{"compound": "TiMnRhSi", "space_group": "F-43m", "method": "hybrid DFT (HSE06)", "bulk modulus [GPa]": 243}
{"compound": "AuCuGa2Se4", "space_group": "I-42m", "method": "SOGGA", "bulk modulus [GPa]": 71}
{"compound": "MgRh2Ga", "space_group": "Fm-3m, No. 225", "method": "DFT (r2SCAN)", "bulk modulus [GPa]": 176}
{"compound": "Li2Ni4As3P", "space_group": "Amm2, No. 38", "method": "DFT (r2SCAN)", "bulk modulus [GPa]": 96}